Crystal, Space group, System, Method, Remark, Result
glassy In2O3, -, "O atom (neighbours In at 2.02 Å (which has 6 O), In at 2.04 Å (5 O), In at 2.18 Å (6 O); 3.59 Å from the defect) at interstitial H (charge -1; as H on metal; nearest metals In at 1.8 Å, In at 2.2 Å, In at 2.8 Å, In at 3.4 Å and In at 3.5 Å)", HSE06 ΔSCF on r2SCAN geometries, "not checked against measurements; a learned potential made the glass; usually not the lowest form at this charge; without the cell's charged background, about 0.2 eV higher per unit of positive charge", ΔBE(O 1s) relative to the O mean in the defect-free film -0.34 eV
"thermal ALD of Rh on Rh(211) using sequential exposures to Rh(acac)(CO)2, O3 and H2", -, "doses: 10 Pa for 2 s then 100 Pa for 10 s then 100 Pa for 10 s, with 5 s purges, acac: acetylacetonate", a mean-field microkinetic model on RPBE//rev-vdW-DF2 (worse than guessing on published processes), "this model missed its lab check; every site acts as a step edge in the model; the precursor already loosens a ligand as it lands; the model has no sink for the precursor's carbon, so any that stays limits growth; saturation is unsure, as dense layers rebuild the surface; self-limited growth", net per-cycle Rh growth at 100 °C 1.4 atoms/nm²; net per-cycle Rh growth at 200 °C 3.4 atoms/nm²; net per-cycle Rh growth at 300 °C 3.1 atoms/nm²
Ir, Fm-3m, "free-standing 0.97 nm diameter [110] nanowire, 14 atoms per repeat", PBEsol on rescaled r2SCAN geometries, this method missed its lab check on elements' work functions, work function 5.34 eV
gas-phase ion-pair formation e⁻ + Rh(Me-amd)(CO)2 → Rh(CO)2⁺ + Me-amd⁻ + e⁻, -, "Me-amd: N,N'-dimethylacetamidinato", PBE0-D3(BJ)//ωB97X-D3(BJ), not checked against measurements; a ground state's spin is unsure, thermodynamic threshold energy at 0 K 10.02 eV
gas-phase dissociative electron attachment e⁻ + W(CO)(NH3) → W(NH3)⁻ (as loosely held pieces) + CO, -, -, ωB97M-V//ωB97X-D3(BJ), not checked against measurements, thermodynamic threshold energy at 0 K 1.33 eV
TiO2 with an amorphous structure, -, "reaction Ti-O + H2O → Ti-OH + H-O of one molecule with one Ti-O bond, one representative bond, d(Ti–O) = 1.92 Å, forming ∠Ti–O–Ti = 97° and 155°, attacked Ti bound to 6 O, leaving O to 3 Ti", r2SCAN+rVV10, a learned potential made the glass; other bonds change too; the attacked bond doesn't fully break, zero-point energy correction to the reaction energy (relative to the free gas and the empty glass) 0.14 eV
zinc-blende aluminium phosphide, "F-43m, No. 216", "phosphorus-site hydrogen (H_P), q = +2, H relaxed off-site, no electron–phonon scattering, defect density 1e20 cm⁻³", PBEsol (partly with r2SCAN force constants) + T-matrix and Boltzmann transport, the same calculation in r2SCAN missed its lab check on dopants that give free carriers; the defect's scattering is probably a little low, lattice thermal conductivity reduction at 300 K 60 %; increase in inverse thermal conductivity at 300 K 18 m K/kW
gas-phase oxidative addition Rh(MeCp) + HCl → RhH(MeCp)Cl, -, -, ωB97X-D3(BJ), -, net charge on the Rh atom in reactant 1 by Hirshfeld partitioning 0.23 e; reacting Cl-H bond distance in reactant 2 1.28 angstrom; Mayer bond order (MBO) of the reactive Cl–H bond in the second reactant 0.99; Hirshfeld charge of the chlorine atom in the second reactant -0.13 e
the gas-phase reaction MoCl2(NH2)3 → MoCl(NH2)3 + Cl, -, -, a collision-limit estimate on ωB97M-V//PBE0-D3(BJ), not checked against measurements; a ground state's spin is unsure, upper-limit estimate of log10(k∞ / s⁻¹) at T = 200 °C -16.9; upper-limit estimate of log10(k∞ / s⁻¹) at T = 300 °C -10.8; upper-limit estimate of log10(k∞ / s⁻¹) at T = 400 °C -6.5
a-InGaZnO4 at a low density of 5.24 g/cm³, -, "O atom (bonded to 1 Ga and 2 Zn; to 2 Ga and 1 Zn without the defect; 3.17 Å from the defect) at interstitial H (charge +1; as a hydroxyl; nearest metals In at 2.6 Å, Zn at 2.6 Å, Ga at 2.7 Å, In at 2.8 Å and Zn at 2.8 Å)", DFT (r2SCAN), "not checked against measurements; a learned potential made the glass; without the cell's charged background, about 0.2 eV higher per unit of positive charge; with the core hole its sign may differ", "initial-state contribution to the O 1s binding energy shift from the average over O atoms in the defect-free film -0.34 eV; O 1s binding energy shift without final-state effects, relative to the same atom in the absence of the defect -0.62 eV"
gas-phase dissociative electron attachment e⁻ + Si(vinyl)2 → Si(vinyl)⁻ + C2H3, -, -, r2SCAN-D4//ωB97X-D3(BJ), not checked against measurements, thermodynamic threshold energy at 0 K 2.04 eV
alpha-aluminum oxide, -, "aluminum-site arsenic (As_Al), charge 0, atom: As with 6 O at 2.03 to 2.14 Å, part of the defect", r2SCAN ΔSCF, such values missed their lab check, "As 3d BE shift referenced to the arsenic-on-aluminum defect with charge +2 -2.76 eV; As 3d BE shift due to initial-state effects, relative to the As-on-Al defect at q = +2 -3.22 eV; final-state contribution to the As 3d core-level shift relative to As on the Al site in charge state +2 0.46 eV"